Computed values

DFT-HSE06 run on Ag1 Ba1 Bi1(11-20) (P-6m2), thickness t = 12.2 Å (remark: doubtful: it includes the strain energy of another functional's geometry) finished: surface energy = 0.61 J/m2
PET-OMAD-S (machine-learned potential) run on In3Al2P4As (C2), (100) surface, 13.6 Å film finished: surface energy = 1.36 J/m2
DFT-r2SCAN run on Si1 W1 Zr1(100) (Pnma), thickness t = 10.4 Å finished: surface energy = 3.25 J/m2
PET-OMat-S (machine-learned potential) run on Co1 Hf5 Ru4(101) (P4/mmm), thickness t = 12.5 Å finished: surface energy = 2.44 J/m2
MACE-MPA-0 (machine-learned potential) run on Ag2 Si1 Te3(010) (Cc), thickness t = 19.9 Å finished: surface energy = 0.19 J/m2
DFT-r2SCAN run on Sc5Co4Sn (P4/mmm), (110) surface, 8.7 Å film (remark: doubtful) finished: surface energy = 1.56 J/m2
DFT-HSE06 run on Ag1 Pd2 Sr2(100) (P4/mbm), thickness t = 11.1 Å (remark: doubtful: it includes the strain energy of another functional's geometry) finished: surface energy = 0.67 J/m2
MACE-MPA-0 (machine-learned potential) run on Au2 In1 Sr1(10-10) (P63/mmc), thickness t = 12.4 Å finished: surface energy = 0.70 J/m2
MACE-MPA-0 (machine-learned potential) run on Ca1 O3 Ru1(001) (Pnma), thickness t = 5.3 Å finished: surface energy = 1.11 J/m2
DFT-r2SCAN run on Cu2 Hg1 S4 Si1(100) (I-42m), thickness t = 5.4 Å finished: surface energy = 0.63 J/m2
HSE12 run on Sc3Ga4Ge2 (P-62m), (10-10) surface, 17.8 Å film (remark: doubtful: it includes the strain energy of another functional's geometry) finished: surface energy = 0.96 J/m2
DFT-r2SCAN run on Sc2Se2Te (Immm), (100) surface, 7.8 Å film finished: surface energy = 0.80 J/m2
DFT-HSE06 run on Mg1 Se3 Te1 Zn3(11-20) (P3m1), thickness t = 4.1 Å finished: surface energy = 0.25 J/m2
DFT (LDA) run on In1 Ni1 Ti1 Zn1(110) (F-43m), thickness t = 4.4 Å (remark: doubtful: it includes the strain energy of another functional's geometry) finished: surface energy = 1.43 J/m2
HISS run on Ru5 Sn1 Ti4(101) (P4/mmm), thickness t = 9.0 Å (remark: doubtful: it includes the strain energy of another functional's geometry) finished: surface energy = 3.12 J/m2
MACE-MPA-0 (machine-learned potential) run on O4 S1 Te1(100) (Ima2), thickness t = 9.9 Å finished: surface energy = 0.32 J/m2
DFT-PBEsol run on Fr1 H2 Na1(100) (P4/nmm), thickness t = 4.5 Å finished: surface energy = 0.21 J/m2
DFT-PBEsol run on Be1 Ge1 Sb2(110) (I-42d), thickness t = 8.2 Å finished: surface energy = 0.78 J/m2
DFT-HSE06 run on β1-Ni3Si(311), thickness t = 6.3 Å (remark: doubtful: it includes the strain energy of another functional's geometry) finished: surface energy = 2.31 J/m2
DFT-PBEsol run on Ir1 Mn2 N1(11-20) (P-6m2), thickness t = 4.0 Å (remark: doubtful: the cell isn't fully relaxed) finished: surface energy = 3.34 J/m2
r2SCAN+SOC run on Au1 Zn1 Zr2(110) (P4/mmm), thickness t = 8.7 Å finished: surface energy = 1.56 J/m2
DFT-PBEsol run on BaAg4Sb2 (P42/mnm), (100) surface, 4.2 Å film finished: surface energy = 0.75 J/m2
DFT-HSE06 run on Au2 La3 Mg3 Pd1(10-10) (P-62m), thickness t = 13.4 Å (remark: doubtful: it includes the strain energy of another functional's geometry) finished: surface energy = 1.05 J/m2
SevenNet-0 (machine-learned potential) run on O2 Ta1(110) (I41/a), thickness t = 10.2 Å finished: surface energy = 0.89 J/m2
DFT-r2SCAN run on Rh2AsSb (P21/c), (001) surface, 8.7 Å film finished: surface energy = 1.50 J/m2
DFT-PBEsol run on Sr2CuO2Br (R-3m), (11-20) surface, 8.0 Å film finished: surface energy = 0.65 J/m2
DFT-HSE06 run on Fe5 Ni1 Pd1 Pt3(110) (P4mm), thickness t = 7.5 Å (remark: doubtful: it includes the strain energy of another functional's geometry) finished: surface energy = 1.92 J/m2
SG4 run on Hf1 Pt1 Zn1(100) (Cmcm), thickness t = 4.3 Å (remark: doubtful: it includes the strain energy of another functional's geometry) finished: surface energy = 2.05 J/m2
r2SCAN+D4 run on fluorite CeO2(311), thickness t = 9.8 Å finished: surface energy = 1.77 J/m2; vs lab value: CeO2 (Fm-3m): mean surface energy 0.86 J/m² (surface enthalpy, hydrated surface, averaged over facets, calorimetry on nanoparticles)
DFT-PBEsol run on Au1 C1 Nb2(11-20) (R3m), thickness t = 6.2 Å finished: surface energy = 2.41 J/m2
HSEsol run on I1 Na1 O3(100) (Pnma), thickness t = 6.4 Å (remark: doubtful: it includes the strain energy of another functional's geometry) finished: surface energy = 0.32 J/m2
PET-OMat-S (machine-learned potential) run on Bi1 La2 N1(100) (P4/nmm), thickness t = 7.2 Å finished: surface energy = 0.74 J/m2